{"formula": "thermally driven ALD of Ru on Ru(0001) with ruthenium 2,4-pentanedionate, Ru(C5H7O2)3, followed by (CH₃)₂NNH₂", "case": "doses: 10 Pa for 2 s then 100 Pa for 10 s, with 5 s purges, acac: acetylacetonate", "xc": "a mean-field microkinetic model on rev-vdW-DF2 (worse than guessing on published processes)", "remark": "this model missed its lab check; the model has no sink for the precursor's carbon, so any that stays limits growth; no growth of Ru, with solid C favoured; that may be false, as this functional puts deposition too far uphill", "net Ru deposition per ALD cycle at 200 °C [atoms/nm²]": 0.00, "net Ru deposition per ALD cycle at 300 °C [atoms/nm²]": 0.025}